DFT results

gaseous PtI, name: platinum monoiodide by binary-encounter-Bethe (BEB) theory on Hartree-Fock orbitals with an ωB97M-V threshold (remark: not checked against measurements; its ionization threshold is unsure; Hartree-Fock's electronic state may differ from DFT's) → maximum of the total ionization cross section σ$_{ion}$(E) for electron collisions 12.2 Å², peak position of the electron-impact ionization cross section 59 eV
gaseous B(OMe)2, name: dimethoxoboron by binary-encounter-Bethe (BEB) theory on Hartree-Fock orbitals with an ωB97M-V threshold (remark: not checked against measurements) → maximum of the total ionization cross section σ$_{ion}$(E) for electron collisions 10.0 Å², peak position of the electron-impact ionization cross section 84 eV
gaseous NbF4(NCO), name: tetrafluoro(isocyanato)niobium by binary-encounter-Bethe (BEB) theory on Hartree-Fock orbitals with an ωB97M-V threshold (remark: not checked against measurements; Hartree-Fock's electronic state may differ from DFT's) → maximum of the total ionization cross section σ$_{ion}$(E) for electron collisions 10.4 Å², peak position of the electron-impact ionization cross section 116 eV
gaseous AuI2, name: gold diiodide by binary-encounter-Bethe (BEB) theory on Hartree-Fock orbitals with an ωB97M-V threshold (remark: not checked against measurements; Hartree-Fock's electronic state may differ from DFT's) → maximum of the total ionization cross section σ$_{ion}$(E) for electron collisions 15.0 Å², peak position of the electron-impact ionization cross section 62 eV
gaseous InCl(NEtMe), name: chloro(ethylmethylamido)indium by binary-encounter-Bethe (BEB) theory on Hartree-Fock orbitals with an ωB97M-V threshold (remark: not checked against measurements) → maximum of the total ionization cross section σ$_{ion}$(E) for electron collisions 17.4 Å², peak position of the electron-impact ionization cross section 74 eV
gaseous GeH(NMe2), name: (dimethylamido)hydridogermanium by binary-encounter-Bethe (BEB) theory on Hartree-Fock orbitals with an ωB97M-V threshold (remark: not checked against measurements) → maximum of the total ionization cross section σ$_{ion}$(E) for electron collisions 11.8 Å², peak position of the electron-impact ionization cross section 68 eV
gaseous CCl3Br, name: bromotrichloromethane by binary-encounter-Bethe (BEB) theory on Hartree-Fock orbitals with an ωB97M-V threshold (remark: not checked against measurements) → maximum of the total ionization cross section σ$_{ion}$(E) for electron collisions 14.4 Å², peak position of the electron-impact ionization cross section 70 eV
gaseous Ta(NtBu), name: (tert-butylimido)tantalum by binary-encounter-Bethe (BEB) theory on Hartree-Fock orbitals with an ωB97M-V threshold (remark: not checked against measurements; its ionization threshold is unsure; Hartree-Fock's electronic state may differ from DFT's) → maximum of the total ionization cross section σ$_{ion}$(E) for electron collisions 18.2 Å², peak position of the electron-impact ionization cross section 68 eV